formula; space group; functional; formation energy [eV atom⁻¹]
SnMoO4; P213, No. 198; r2SCAN+rVV10; -1.92